1. Ni2Ge(BO3)2 in R-3: r2SCAN+U+rVV10 stiffness matrix element C15 -1.9 GPa